With r2SCAN+rVV10, we obtain for orthorhombic (oIII, Pca2_1) HfO2 with 1.56% of its oxygen sites left vacant without charge compensation (epitaxially constrained to the polar phase's +2% biaxially strained (001) plane, in its own most stable orientation, Hf32O63 cell) a volume per cation of 33.81 Å³ and a σ_∥ (mean in-plane stress, tensile positive) of 6.9 GPa.
Calculations on P42/nmc-phase ZrO2 whose cation sites are 6.25% Ca and whose O sites are 3.12% vacant, the vacancies compensating the dopant (cell and ions relaxed to zero stress, single Zr30Ca2O62 SQS cell) with r2SCAN+rVV10 yield a volume per cation of 33.74 Å³.
Calculations on wz-AlN:Ca,Si with 16.7% Ca and 16.7% Si as percentages of all cation sites ((0001) film, +3% biaxial strain, one Al32Ca8Si8N48 SQS) with r2SCAN+rVV10 yield a volume per cation of 23.09 Å³, a ratio of the c to the a lattice parameter of 1.517, a ⟨u⟩ of 0.3920 and a σ_∥ (mean in-plane stress, tensile positive) of 9.9 GPa.
Calculations on cubic rocksalt (B1) Al0.67Sc0.33N with 25% gallium substitution on the cation sublattice (cell and ions relaxed to zero stress, single Al20Sc16Ga12N48 SQS cell) with r2SCAN+rVV10 yield a volume per cation of 19.22 Å³.
With r2SCAN+rVV10, we obtain for polar orthorhombic (Pca21) HfO2 with Sr on 3.12% of the cation sites and compensating vacancies on 1.56% of the O sites (clamped to the polar phase's (111) plane at -1% biaxial strain, in its own lowest orientation, one quasi-random Hf31SrO63 cell) a volume per cation of 32.97 Å³ and a σ_∥ (mean in-plane stress, tensile positive) of -4.0 GPa.
Calculations on tetragonal (P42/nmc) HfO2 co-doped with 12.5 at.% La and 12.5 at.% Ta (cation basis) (cell and ions relaxed to zero stress, single Hf24La4Ta4O64 SQS cell) with r2SCAN+rVV10 (remark: the tetragonal cell is distorted, and is tetragonal only on average) yield a volume per cation of 34.59 Å³.
With r2SCAN+rVV10, we obtain for HfO2:Te (Pca2₁, Te on 6.25% of cation sites) (stress-free, one Hf30Te2O64 SQS, homogeneous ferroelectric reversal, oxygen shifting across the cation planes via the Pbcm phase) a transition-state cell volume normalised by the number of cation sites of 32.85 Å³ and a calculated band gap (at the transition state) of 3.87 eV.
Calculations on wurtzite ZnO with 33.3% Mg on the cation sublattice ((0001)-oriented film at -1% epitaxial strain, biaxial, one Zn32Mg16O48 special quasirandom structure, uniform switching through the hexagonal layered (h-BN-type) phase) with r2SCAN+rVV10 yield a transition-state cell volume normalised by the number of cation sites of 21.22 Å³, a transition-state c/a ratio of 1.487 and a calculated band gap (at the transition state) of 2.33 eV.